DFT results

PBEsol run on orthorhombic hafnium tungsten oxide (HfWO4) in #65, substitutional Nb impurity at the W site, substituted fraction x = 1/4 (remark: doubtful) finished: mean density of states in a window of roughly ±0.4 eV centred on EF = 0.545 states/eV per atom
PBEsol run on orthorhombic Pd-Au-Sn compound PdAuSn8(0 1 0) in #21, film 5.8 angstroms in thickness finished: mean density of states in a window of roughly ±0.2 eV centred on EF = 0.196 states/eV per atom